Calculated properties

At the HSE level, B2NP (space group R3m) (under biaxial strain of -0.75% in the (0001) plane) shows a theoretical minimum direct band gap of 2.268 eV, a strain energy per atom of 1.727 meV per atom and an average in-plane stress (σxx + σyy)/2 (tensile > 0) of -4.299 GPa.
According to GGA-PBEsol, the Mg-Cd-Pt-In compound MgCdPt2In2 (space group P-4m2) (under biaxial strain of -1% in the (001) plane) (remark: without LO-TO splitting) has a highest phonon wavenumber at q = 0 (without LO–TO splitting) of 240 cm-1.
At the DFT-LDA level, Sc3Se (space group Cmcm) shows a ΔHf of -0.90 eV per atom.
At the r2SCAN+D3(BJ) level, ScAl2Ga2N5 (scandium aluminum gallium nitride) (space group R3m) (remark: doubtful) shows an electron effective mass m* of 1.67 m_0.
According to r²SCAN, Cu2CdO4 (copper cadmium oxide) (space group I41/amd) has an electron effective mass m* of 1.25 m_0.
According to GGA-PBEsol, BeAg2SiTe4 (space group I-4) (remark: doubtful) has a static k value of 12.4.
At the GGA-PBEsol level, GaAlSb2 (gallium aluminum antimonide) (space group Pmm2) (remark: doubtful: two programs disagree under PBEsol) shows a mean high-frequency relative permittivity of 14.81 and a static refractive index n(0) averaged over directions of 3.849.
According to HSE, ZrTa2C (zirconium tantalum carbide) (space group Cmmm) (under biaxial strain of -1% in the (001) plane) (remark: without LO-TO splitting) has a highest phonon wavenumber at q = 0 (without LO–TO splitting) of 761 cm-1.